Calculated properties

| compound | space group | method | calculated band gap Eg [eV] |
|---|---|---|---|
| La3Mg4Cd4Hf2Ta3O24 | P1, no. 1 | HSEsol | 4.76 |
| SnGe2Si | Cmcm, no. 63 | HSE | 0.31 |